{"compound": "non-crystalline Ga-Zn oxide of metal composition Ga:Zn = 5:1", "system": "O atom (neighbours Zn at 1.89 Å (which has 3 O), Ga at 1.91 Å (5 O), Ga at 1.94 Å (6 O)), undefected host, quenched structure no. 6", "method": "HSE06 ΔSCF on r2SCAN geometries", "remark": "not checked against measurements; a learned potential made the glass", "O 1s core-level shift (CLS) from the mean O binding energy in the pristine film [eV]": -1.15}
{"compound": "a-Al₂O₃/a-In₃GaZn₂O₈ stack", "system": "O atom (bonded to 1 Zn at 1.90 Å and 2 In at 1.99 to 2.08 Å; 2.9 Å from the defect's centre; 1.5 Å into the amorphous In3GaZn2O8 from the interface) at an O vacancy with added 2 H (charge +4; 2.3 Å into the amorphous In3GaZn2O8 from the interface) in a stack", "method": "HSE06 ΔSCF", "remark": "atoms' shifts narrowly missed their lab check; one small model of the interface; includes a wider rearrangement of the stack; an unsure alignment; the passivant doesn't stay bonded at the defect; the defect has rebonded away from its first site", "O 1s core-level shift relative to the same atom in the defect-free structure [eV]": 0.48}
{"compound": "hydroxylated hexagonal La2O3(0001), with 10.0 OH per nm²", "system": "surface O atom (bonded to 5 La; 3.3 Å below the adsorbate-free surface's top heavy atom) beside the adsorbed product of the step O-Zr(NEtMe)3* + H2O → O-Zr(NEtMe)2(OH)* + HNEtMe (earlier: Zr(NEtMe)4 binds at O-H and loses NEtMe as HNEtMe), coverage 0.83 per nm²", "method": "HSE06 ΔSCF on r2SCAN+rVV10 geometries", "remark": "its lab check passed, but had no case like this; one of several forms of this termination; the surface is metastable, as it has a lower form; the substrate's O line converged slowly; the product may have lower forms; a little less sure, as it converged slowly", "O 1s BE shift from the substrate signal [eV]": -0.44}
{"compound": "amorphous In-Ga-Zn-O (In:Ga:Zn = 2:1:3)", "system": "O atom (neighbours Zn at 1.92 Å (which has 4 O), Zn at 2.02 Å (4 O), In at 2.16 Å (5 O), Zn at 2.16 Å (4 O); 2.25 Å from the defect) at an O vacancy (charge 0; the missing O was bonded to 3 In and 1 Zn; nearest metals In at 1.9 Å, Zn at 2.3 Å, In at 2.4 Å, In at 2.5 Å and Zn at 2.8 Å)", "method": "HSE06 ΔSCF on r2SCAN geometries", "remark": "not checked against measurements; a learned potential made the glass; it may ionize in a larger cell", "O 1s core-level shift (CLS) from the mean O binding energy in the pristine film [eV]": -0.47}
{"compound": "adsorbate-free W(110)", "system": "O atom (bonded to C, and to 2 W of the surface; one of 2 alike) of intact adsorbed CoCp(CO)2, coverage 0.88 × 10¹⁴ cm⁻²", "method": "PBEsol ΔSCF on r2SCAN+rVV10 geometries", "remark": "not checked against measurements; at best metastable, as a reacted form is lower", "ΔE_B(O 1s) + Φ(adsorbate-free surface), relative to gaseous (C5H5)Co(CO)2, O bonded to C [eV]": -2.66}
{"compound": "TaN(001)/a-HfO₂/TaN(001) stack with 4.8 extra O atoms per nm²", "system": "added O atom (bonded to 1 Hf at 2.07 Å and 4 Ta at 2.16 to 2.64 Å; 0.9 Å outside the electrode's outer plane) at O on N's site (0.9 Å outside the electrode's outer plane) in a stack", "method": "LAK ΔSCF on r2SCAN geometries", "remark": "atoms' shifts narrowly missed their lab check; one small model of the interface; the stack has a lower, rebuilt form; the shift's zero is unsure by a few tenths of an eV", "ΔBE(O 1s) vs. the defect-free a-HfO₂ average at 3–5.5 Å from the metal [eV]": -0.10}
{"compound": "HfO₂/SiO₂ on Si₀.₇₅Ge₀.₂₅(001) pseudomorphically strained to Si", "system": "O atom (bonded to 2 Si at 1.66 Å with an angle of 157°; 1.4 Å from the defect's centre; 0.3 Å into the Si0.75Ge0.25 from the Si0.75Ge0.25/SiO2 interface at the channel's upper face) at a Si vacancy (charge -2; 1.7 Å into the Si0.75Ge0.25 from the Si0.75Ge0.25/SiO2 interface at the channel's upper face) in a stack", "method": "r2SCAN ΔSCF on HSE06 geometries", "remark": "atoms' shifts narrowly missed their lab check; one small model of the interface; the alloy is an ordered stand-in; atoms move off their sites", "O 1s core-level shift relative to the same atom in the defect-free structure [eV]": -0.87}
{"compound": "amorphous In-Ga-Zn-O (In:Ga:Zn = 3:1:1)", "system": "O atom (neighbours Ga at 1.79 Å (which has 4 O), In at 2.06 Å (4 O), Zn at 2.08 Å (5 O); 3.28 Å from the defect) at an O vacancy holding one H (charge -1; as H on metal; the missing O was bonded to 3 In and 1 Ga; nearest metals Ga at 1.6 Å, In at 1.8 Å, In at 2.3 Å, In at 2.7 Å and In at 3.4 Å)", "method": "HSE06 ΔSCF on r2SCAN geometries", "remark": "not checked against measurements; a learned potential made the glass; metals trap two of the electrons, and in HSE06 such forms are almost never as stable as charge +1; without the cell's charged background, about 0.2 eV higher per unit of positive charge", "O 1s core-level shift (CLS) from the mean O binding energy in the pristine film [eV]": -0.14}
{"compound": "amorphous Ga₂O₃", "system": "O atom (neighbours Ga at 1.82 Å (which has 4 O), Ga at 1.87 Å (4 O), Ga at 2.11 Å (6 O)), undefected host, quenched structure no. 5", "method": "r2SCAN ΔSCF", "remark": "not checked against measurements; a learned potential made the glass", "O 1s core-level shift (CLS) from the mean O binding energy in the pristine film [eV]": 0.18}
{"compound": "amorphous In-Ga oxide (In:Ga = 1:5)", "system": "O atom (neighbours Ga at 1.86 Å (which has 5 O), Ga at 1.89 Å (5 O), Ga at 1.91 Å (4 O)), defect-free, quenched sample 6", "method": "LAK ΔSCF on r2SCAN geometries", "remark": "not checked against measurements; a learned potential made the glass", "O 1s core-level shift (CLS) from the mean O binding energy in the pristine film [eV]": 0.47}
{"compound": "non-crystalline In-Ga oxide of metal composition In:Ga = 1:1", "system": "O atom (neighbours Ga at 1.88 Å (which has 4 O), In at 2.09 Å (6 O), In at 2.21 Å (4 O); 2.35 Å from the defect) at an O vacancy with one H 2.1 Å away (charge -1; as H on metal; the missing O was bonded to 1 In and 2 Ga; the metals nearest to the vacant site are Ga at 1.4 Å, In at 1.7 Å, Ga at 2.5 Å, Ga at 3.4 Å and Ga at 3.4 Å)", "method": "HSE06 ΔSCF on r2SCAN geometries", "remark": "not checked against measurements; a learned potential made the glass; the structure isn't a minimum in HSE06; metals trap two of the electrons, and in HSE06 such forms are almost never as stable as charge +1; without the cell's charged background, about 0.2 eV higher per unit of positive charge", "O 1s core-level shift (CLS) from the mean O binding energy in the pristine film [eV]": -0.97}
{"compound": "amorphous HfO2 on amorphous InGaZn4O7", "system": "O atom (bonded to 1 Si at 1.70 Å, 1 Ga at 1.99 Å and 1 In at 2.14 Å; bonded to the added Si; 3.3 Å into the amorphous InGaZn4O7 from the interface) at Si on Zn's site with added H (charge +3; 3.7 Å into the amorphous InGaZn4O7 from the interface) in a stack", "method": "PBEsol ΔSCF on HSE06 geometries", "remark": "atoms' shifts narrowly missed their lab check; one small model of the interface; includes a wider rearrangement of the stack", "O 1s binding energy shift relative to the average inside the defect-free amorphous InGaZn₄O₇ [eV]": 1.85, "O 1s core-level shift in the initial-state approximation, relative to the average for atoms inside the amorphous InGaZn₄O₇ in the absence of the defect [eV]": 1.36, "final-state contribution to the O 1s core-level shift relative to the mean line inside defect-free amorphous InGaZn₄O₇ [eV]": 0.49}
{"compound": "Si(110) with an overlayer of SiO₂", "system": "O atom (bonded to 1 Si at 1.60 Å and 1 P at 1.61 Å with an angle of 146°; bonded to the added P; 2.9 Å into the amorphous SiO2 from the interface) at a Si dangling bond (backed by three O) with P in place of the Si (charge 0; 4.3 Å into the amorphous SiO2 from the interface) in a stack", "method": "HSE06 ΔSCF", "remark": "atoms' shifts narrowly missed their lab check; one small model of the interface", "O 1s binding energy shift relative to the average inside the defect-free amorphous SiO₂ [eV]": -0.09}
{"compound": "hydroxylated monoclinic HfO₂(001) surface (7.6 bridging OH/nm²)", "system": "O atom (bonded to C, and to Hf of the surface) of intact adsorbed HCOOH, coverage 0.95 × 10¹⁴ cm⁻²", "method": "r2SCAN ΔSCF on r2SCAN+rVV10 geometries", "remark": "not checked against measurements; at best metastable, as a reacted form is lower", "O 1s core-level shift (CLS) from the line of O bound to C in gas-phase HCOOH [eV]": -0.68, "initial-state contribution to the oxygen 1s chemical shift from oxygen bonded to carbon in HCOOH vapour [eV]": 1.06, "O 1s core-level shift minus its initial-state part, relative to O bonded to C in gas-phase HCOOH [eV]": -1.74}
{"compound": "amorphous In-Ga-Zn-O (In:Ga:Zn = 2:3:1)", "system": "O atom (neighbours Ga at 1.79 Å (which has 4 O), In at 2.11 Å (5 O), In at 2.14 Å (6 O); 3.22 Å from the defect) at an O vacancy with one H 2.5 Å away (charge -1; as H on metal; the missing O was bonded to 2 Ga and 1 Zn; the metals nearest to the vacant site are Ga at 1.4 Å, Zn at 1.6 Å, Ga at 2.9 Å, Ga at 3.4 Å and Zn at 3.4 Å)", "method": "LAK ΔSCF on r2SCAN geometries", "remark": "not checked against measurements; a learned potential made the glass; metals trap two of the electrons, and in HSE06 such forms are almost never as stable as charge +1; without the cell's charged background, about 0.2 eV higher per unit of positive charge", "O 1s core-level shift (CLS) from the mean O binding energy in the pristine film [eV]": -0.10}
{"compound": "(001)-oriented monoclinic HfO₂ between (001)-oriented Ti₃AlC electrodes", "system": "O atom (bonded to 4 Hf at 2.11 to 2.37 Å; 3.7 Å from the defect's centre; 4.3 Å into the monoclinic HfO2(001) from the electrode's outer plane) at H on O's site (1.6 Å into the monoclinic HfO2(001) from the electrode's outer plane) in a stack", "method": "LAK ΔSCF on r2SCAN geometries", "remark": "atoms' shifts narrowly missed their lab check; one small model of the interface; the stack's own moments are left out", "O 1s core-level shift relative to the same atom in the defect-free structure [eV]": -0.38}
{"compound": "amorphous In-Ga-Zn-O (In:Ga:Zn = 1:2:1)", "system": "O atom (neighbours Ga at 1.85 Å (which has 4 O), Zn at 1.91 Å (4 O), In at 2.18 Å (6 O)), undefected host, quenched structure no. 8", "method": "HSE06 ΔSCF on r2SCAN geometries", "remark": "not checked against measurements; a learned potential made the glass", "O 1s core-level shift (CLS) from the mean O binding energy in the pristine film [eV]": -0.10}
{"compound": "Al2O3 on Al0.25Ga0.75N(0001)", "system": "O atom (bonded to 3 Al at 1.76 to 2.08 Å; 2.8 Å from the defect's centre; 5.1 Å into the amorphous Al2O3 from the interface at the Ga face (0001) of Al0.25Ga0.75N) at an O vacancy (charge 0; 3.6 Å into the amorphous Al2O3 from the interface at the Ga face (0001) of Al0.25Ga0.75N) in a stack", "method": "HSE06 ΔSCF", "remark": "atoms' shifts narrowly missed their lab check; one small model of the interface; the glass has partly ordered", "O 1s binding energy shift relative to the average inside the defect-free amorphous Al₂O₃ [eV]": -0.72}
{"compound": "amorphous In-Ga-Zn oxide (In:Ga:Zn = 1:1:4)", "system": "O atom (of a hydroxyl; neighbours Ga at 1.87 Å (which has 4 O), Ga at 1.94 Å (5 O); H at 0.990 Å; 0.99 Å from the defect) at interstitial H (charge +1; as a hydroxyl; nearest metals Zn at 2.3 Å, Ga at 2.4 Å, Zn at 2.5 Å, Ga at 2.6 Å and Zn at 3.1 Å)", "method": "r2SCAN ΔSCF", "remark": "a learned potential made the glass; includes a lasting rearrangement of the glass; without the cell's charged background, about 0.2 eV higher per unit of positive charge", "O 1s core-level shift (CLS) from the mean O binding energy in the pristine film [eV]": 1.66}
{"compound": "amorphous Ga-Zn oxide (Ga:Zn = 1:2)", "system": "O atom (of those within 4 Å) whose 1s level changes most at an O vacancy (charge +2)", "method": "r2SCAN ΔSCF", "remark": "not checked against measurements; a learned potential made the glass; without the cell's charged background, about 0.2 eV higher per unit of positive charge; most sites include a lasting rearrangement of the glass", "average O 1s binding energy shift of 31 sites with respect to the O average in the defect-free film [eV]": 0.33, "lowest O 1s core-level shift among 31 sites, relative to the mean O 1s binding energy of the defect-free film [eV]": -0.94, "shift in O 1s core-electron binding energy (ΔCEBE) from the O average of the film without defects, maximum of 31 sites [eV]": 1.25, "mean core-level binding-energy shift ΔE_B of O 1s (5 sites bonded to 2 Ga and 1 Zn, zero at the O average of the defect-free film) [eV]": 0.58, "mean core-level binding-energy shift ΔE_B of O 1s (4 sites bonded to 2 Ga and 2 Zn, zero at the O average of the defect-free film) [eV]": 0.65, "mean core-level binding-energy shift ΔE_B of O 1s (6 sites bonded to 1 Ga and 2 Zn, zero at the O average of the defect-free film) [eV]": 0.14}
{"compound": "beta-Si₃N₄", "system": "hafnium substituting for silicon next to oxygen substituting for nitrogen, charge +1, on the N site with 3 Si at 1.73 Å, atom: O with 2 Si at 1.72 to 1.73 Å and 1 Hf at 2.04 Å, part of the defect", "method": "r2SCAN ΔSCF", "remark": "such values missed their lab check", "O 1s core-level shift with respect to O_N in the +1 charge state [eV]": -0.54, "initial-state term of ΔE_B(O 1s) (reference: O on the N site, defect charge +1) [eV]": -0.63, "final-state screening term in ΔE_B(O 1s) relative to O_N(q = +1) [eV]": 0.09}
{"compound": "amorphous SiO2 on amorphous InGaZnO4 (model 2)", "system": "O atom (bonded to 1 Ga at 1.97 Å, 2 Zn at 1.99 to 2.04 Å and 1 In at 2.36 Å; 2.9 Å from the defect's centre; 3.3 Å into the amorphous InGaZnO4 from the interface) at Cu on Ga's site with added H (charge -1; 3.7 Å into the amorphous InGaZnO4 from the interface) in a stack", "method": "r2SCAN ΔSCF on HSE06 geometries", "remark": "atoms' shifts narrowly missed their lab check; one small model of the interface; includes a wider rearrangement of the stack; a lower structure may be missing", "O 1s binding energy shift relative to the average inside the defect-free amorphous InGaZnO₄ [eV]": -0.15}
{"compound": "TiN(001)/monoclinic HfO₂(010)/TiN(001) capacitor with excess oxygen (3.7 atoms/nm²)", "system": "O atom (bonded to 1 Si at 1.69 Å and 3 Hf at 2.22 to 2.46 Å; bonded to the added Si; 4.3 Å into the monoclinic HfO2(010) from the electrode's outer plane) at Si on Hf's site (3.6 Å into the monoclinic HfO2(010) from the electrode's outer plane) in a stack", "method": "r2SCAN ΔSCF", "remark": "atoms' shifts narrowly missed their lab check; one small model of the interface; includes a wider rearrangement of the stack; the shift's zero is unsure by a few tenths of an eV", "O 1s XPS chemical shift relative to the average binding energy 3–5.5 Å from the metal electrode in defect-free monoclinic HfO₂(010) [eV]": 1.26}
{"compound": "a-ZrO₂/a-Al₂O₃ stack", "system": "O atom (bonded to 3 Zr at 2.03 to 2.27 Å; 1.7 Å from the defect's centre; 2.6 Å into the amorphous ZrO2 from the interface) at an O vacancy (charge 0; 4.1 Å into the amorphous ZrO2 from the interface) in a stack", "method": "HSE06 ΔSCF", "remark": "atoms' shifts narrowly missed their lab check; one small model of the interface; includes a wider rearrangement of the stack", "O 1s binding energy shift relative to the average inside the defect-free amorphous ZrO₂ [eV]": 0.22}
{"compound": "monoclinic HfO₂(010) sandwiched between W(110) electrodes", "system": "O atom (bonded to 4 Hf at 2.15 to 2.74 Å; 2.0 Å from the defect's centre; 3.9 Å into the monoclinic HfO2(010) from the electrode's outer plane) at an O vacancy (4.4 Å into the monoclinic HfO2(010) from the electrode's outer plane) in a stack", "method": "PBEsol ΔSCF on r2SCAN geometries", "remark": "atoms' shifts narrowly missed their lab check; one small model of the interface; a lower structure may be missing", "O 1s core-level shift relative to the same atom in the defect-free structure [eV]": 0.21, "O 1s initial-state shift referenced to the same atom without the defect [eV]": 0.38, "final-state (screening) contribution to the O 1s binding energy shift relative to the same atom in the defect-free structure [eV]": -0.17}
{"compound": "non-crystalline In-Zn oxide of metal composition In:Zn = 2:1", "system": "O atom (neighbours Zn at 2.01 Å (which has 3 O), Zn at 2.02 Å (4 O), In at 2.24 Å (5 O), In at 2.28 Å (6 O); 2.65 Å from the defect) at an O vacancy with one H 2.7 Å away (charge -1; as H on metal; the missing O was bonded to 3 In and 1 Zn; the metals nearest to the vacant site are In at 1.5 Å, In at 2.1 Å, Zn at 2.2 Å, In at 2.4 Å and In at 3.7 Å)", "method": "LAK ΔSCF on r2SCAN geometries", "remark": "not checked against measurements; a learned potential made the glass; it may ionize in a larger cell; metals trap two of the electrons, and in HSE06 such forms are almost never as stable as charge +1; without the cell's charged background, about 0.2 eV higher per unit of positive charge", "O 1s core-level shift (CLS) from the mean O binding energy in the pristine film [eV]": -0.19}
{"compound": "4H-SiC", "space_group": "#186", "system": "oxygen substituting for carbon next to silicon on the carbon site, 4H polytype, charge +2, on the C site with 4 Si at 1.88 to 1.90 Å and the C site with 4 Si at 1.89 Å, atom: O with 3 Si at 1.87 to 1.88 Å, part of the defect", "method": "PBEsol ΔSCF on r2SCAN geometries", "remark": "such values missed their lab check", "O 1s core-level shift with respect to O_C in the +2 charge state [eV]": -0.15}